Within harmonic transition-state theory on RPBE//rev-vdW-DF2, the reaction Mo(PhEt)* + O* → Mo* + cyclo[C(CH2CH3)CHCH(O)CHCHCH]* on Mo(111) (PhEt: ethylbenzene) (remark: the saddle is only one stage's, and another may be higher; DFT didn't follow the whole path; an earlier saddle may be higher) is found to have a log10 k<sub>fwd</sub> (s⁻¹ per site, unit coverages) at 200 °C of -16.0, a log10 k<sub>fwd</sub> (s⁻¹ per site, unit coverages) at 300 °C of -11.0, a log10 k<sub>fwd</sub> (s⁻¹ per site, unit coverages) at 400 °C of -7.5 and a log10 of the reverse rate coefficient in s⁻¹ per surface site at 300 °C, for unit coverages of the reacting species of 7.2.
the reaction Ru(dmbd)(CO)3* → Ru(CH3C(CH)C(CH2)CH3)(CO)3* + H* on Ru(0001) precovered with 7.5 H per nm² (1.59 nm² cell, dmbd: 2,3-dimethylbutadiene) was studied in harmonic transition-state theory on optB88-vdW//rev-vdW-DF2 (remark: the same calculation in rev-vdW-DF2 missed its lab check on clean surfaces' barriers; a ligand is bound by another atom than usual; DFT didn't follow the whole path; may be too fast, as any rise to the separated fragments isn't counted), where its log10(k<sub>1</sub>/s⁻¹), forward step, T = 200 °C equals 9.2, its log10(k<sub>1</sub>/s⁻¹), forward step, T = 300 °C equals 10.0 and its log10(k<sub>1</sub>/s⁻¹), forward step, T = 400 °C equals 10.6.